Computed values

Q: What does ωB97M-V/SMD//B3LYP-D4 with 12 explicit outer waters give for aqueous [Sc(SO4)2(H2O)4]⁻ (pentagonal bipyramidal, singlet, ligand bound by 3 sulfuryl O; ligand, in any protonation state: sulfate)?
A: The net IAO charge on the outer-sphere waters is -0.03 e.

Task: estimate the ωB97M-V/SMD//B3LYP-D4 with 12 explicit outer waters result for aqueous [Ce(C2H3O2)3(H2O)4] (tricapped trigonal prismatic, doublet, ligand bound by 5 carboxyl O; ligand, in any protonation state: acetate).
Answer: net IAO charge on the outer-sphere waters -0.08 e

Q: What does ωB97M-V/SMD//B3LYP-D4 with 12 explicit outer waters give for [MnI(H2O)5]⁺ dissolved in water (octahedral, sextet)?
A: The net IAO charge on the outer-sphere waters is 0.36 e.

Q: What does ωB97M-V/SMD//B3LYP-D4 with 12 explicit outer waters give for [Sc(C6H4O2)(OH)(H2O)3] in aqueous solution (octahedral, singlet, ligand bound by 2 phenolic O; ligand, in any protonation state: catecholate)?
A: The net IAO charge on the outer-sphere waters is 0.02 e.